{"compound": "Sn2SeS3", "space_group": "C2", "method": "GW (G0W0@PBE)", "calculated electronic band gap [eV]": 2.80}
{"compound": "A-type yttria", "space_group": "P-3m1, No. 164", "method": "DFT-PBE", "calculated electronic band gap [eV]": 4.25, "experiment": "Y2O3 (Ia-3): band gap 5.6 eV (approximate)"}
{"compound": "In2SeS", "system": "2D sheet", "method": "hybrid DFT (HSE06)", "calculated electronic band gap [eV]": 2.63}
{"compound": "molybdenum ditelluride", "system": "2D sheet, two layers, parallel, Te over Mo", "method": "HSE06@PBE", "remark": "doubtful: the step to a band edge, which was taken from another method's bands, may not hold here", "calculated electronic band gap [eV]": 1.46}
{"compound": "orthorhombic PtSi", "space_group": "Pnma", "method": "DFT (r2SCAN)", "calculated electronic band gap [eV]": 0.00, "experiment": "band gap 0 eV (B31, a metal, no gap)"}
{"compound": "Ga2SeS", "system": "2D sheet, two layers, parallel, S over Ga", "method": "HSE06@PBE", "calculated electronic band gap [eV]": 2.47}
{"compound": "B2 potassium chloride", "method": "DFT (LDA)", "calculated electronic band gap [eV]": 5.14, "experiment": "KCl (phase not stated): band gap 8.5 eV (approximate, exciton absorption not clearly separated, optical absorption)"}
{"compound": "Zn2SSe", "space_group": "P3m1, No. 156", "method": "HSE06@PBE", "calculated electronic band gap [eV]": 2.56}
{"compound": "PbMgSe2", "space_group": "P6_3mc, No. 186", "method": "GW (G0W0@PBEsol)", "calculated electronic band gap [eV]": 1.84}
{"compound": "gallium(II) sulfide", "system": "2D sheet, two layers, turned 180°, S over a hollow", "method": "HSE06+D3(BJ)", "calculated electronic band gap [eV]": 2.85}
{"compound": "NaAgSe", "space_group": "P4/nmm, No. 129", "method": "optB88-vdW", "remark": "doubtful: so small a gap may close between the k-points", "calculated electronic band gap [eV]": 0.06}
{"compound": "PbGeSn2S2Se2", "space_group": "P4/mmm, No. 123", "system": "3 + 3 superlattice", "method": "DFT-PBE", "calculated electronic band gap [eV]": 0.00}